We ran DD-PBE0 on HSE06 geometries on the (V_Zn + In_Zn) complex in B4 OZn (charge +1, spin 1, about Cs symmetry, nucleus: Zn with 4 O at 1.94 to 2.00 Å, 2.0 Å from the atom with the most spin, mean of 2 alike, the higher in isotropic coupling's size of 2 such) (remark: the isotropic part lacks core polarization) and found that its a_iso(⁶⁷Zn) is -9.86 MHz and its b(⁶⁷Zn) (hyperfine convention A∥ = a + 2b) is -1.00 MHz.

We ran DD-PBE0 on HSE06 geometries on the (V_O + V_Ga) complex in indium gallium zinc oxide InGaZnO4 in P2/m (Ga and Zn ordered in rows, charge 0, spin 1/2, on the O site with 2 Ga and 2 Zn at a mean 1.99 Å, about C1 symmetry, nucleus: Zn with 4 O at 1.91 to 2.00 Å, 2.34 Å from the atom with the most spin) (remark: the isotropic part lacks core polarization) and found that its a_iso(⁶⁷Zn) is -23.8 MHz and its b(⁶⁷Zn) (hyperfine convention A∥ = a + 2b) is 2.90 MHz.